Computed values

Crystal	Symmetry	System	Method	Volume strain εV under 1.4% applied shear strain [%]	Volume strain εV under 3.5% applied shear strain [%]	Volume strain εV under 7% applied shear strain [%]	Volume strain εV under 10.5% applied shear strain [%]	Volume strain εV under 14% applied shear strain [%]	Volume strain εV under 17.5% applied shear strain [%]
IrAl3	#194	Na3As prototype, fully relaxed shear in the (11-20)[1-100] slip system	r²SCAN	0.0	0.1	0.4	1.0	1.6	2.4